Compound & Space group & Theory & Result \\
\hline
Cl4N6S3SeV2 & #1 & r²SCAN+D3(BJ) & density 2.844 g/cm³; mean distance to the nearest neighbour 1.804 Å; lattice constant a 5.642 Å; lattice constant b 6.908 Å; lattice constant c 7.740 Å; mean distance from S to its 2 nearest neighbours 1.572 Å \\
PdPtS4 & Fdd2 & DFT (r2SCAN) & density 6.690 g/cm³; mean distance to the nearest neighbour 2.164 Å; lattice constant a 9.646 Å; lattice constant b 11.33 Å; lattice constant c 7.806 Å; mean distance from Pt to its 6 nearest neighbours 2.507 Å \\
Al5Mn2Ru & #44 & DFT (PBEsol) & density 5.460 g/cm³; mean distance to the nearest neighbour 2.516 Å; lattice constant a 4.305 Å; lattice constant b 4.305 Å; lattice constant c 22.70 Å; mean distance from Mn to its 8 nearest neighbours 2.541 Å \\
Al6HfSc3Zn2 & #160 & DFT (r2SCAN) & density 4.840 g/cm³; mean distance to the nearest neighbour 2.760 Å; lattice constant a 5.316 Å; lattice constant c 25.49 Å; mean distance from Sc to its 16 nearest neighbours 3.133 Å; mean distance from Hf to its 16 nearest neighbours 3.118 Å \\
GeHf2Si & #123 & DFT (r2SCAN) & density 9.792 g/cm³; mean distance to the nearest neighbour 2.687 Å; mean distance from Si to its 6 nearest neighbours 2.687 Å; mean distance from Ge to its 6 nearest neighbours 2.687 Å \\
Co2Ni5Rh4 & #2 & DFT (PBEsol) & density 10.63 g/cm³; mean distance to the nearest neighbour 2.477 Å; lattice constant a 4.429 Å; lattice constant b 5.659 Å; lattice constant c 5.704 Å; mean distance from Rh to its 12 nearest neighbours 2.563 Å \\
Pb6SSe2Te3 & #25 & hybrid DFT (HSE06) & density 7.919 g/cm³; mean distance to the nearest neighbour 3.062 Å; lattice constant a 4.440 Å; lattice constant b 6.359 Å; lattice constant c 13.49 Å; mean distance from Se to its 6 nearest neighbours 3.127 Å \\
Nb4S7Te & #156 & r²SCAN+D3(BJ) & density 4.912 g/cm³; mean distance to the nearest neighbour 2.494 Å; lattice constant a 6.799 Å; lattice constant c 6.110 Å; mean distance from Te to its 3 nearest neighbours 2.790 Å; mean distance from S to its 3 nearest neighbours 2.472 Å \\
Fe5CoPdPt3 & Pmm2 & DFT (r2SCAN) & density 12.71 g/cm³; mean distance to the nearest neighbour 2.595 Å; lattice constant a 2.744 Å; lattice constant b 3.590 Å; lattice constant c 13.65 Å; mean distance from Pt to its 12 nearest neighbours 2.686 Å \\
I8Li4PbSn & #2 & DFT (PBEsol) & density 4.893 g/cm³; mean distance to the nearest neighbour 2.918 Å; lattice constant a 8.169 Å; lattice constant b 8.548 Å; lattice constant c 8.558 Å; mean distance from Sn to its 6 nearest neighbours 3.158 Å \\
Cs2KRbTe4Se2 & Cm & hybrid DFT (HSE06) & density 4.093 g/cm³; mean distance to the nearest neighbour 2.995 Å; lattice constant a 11.79 Å; lattice constant b 8.579 Å; lattice constant c 8.495 Å; β of the conventional cell 90.24 ° \\
Cu4Cd2SnSiS2Se6 & Cm & DFT (r2SCAN) & density 5.341 g/cm³; mean distance to the nearest neighbour 2.346 Å; lattice constant a 11.04 Å; lattice constant b 8.109 Å; lattice constant c 8.085 Å; β of the conventional cell 90.46 ° \\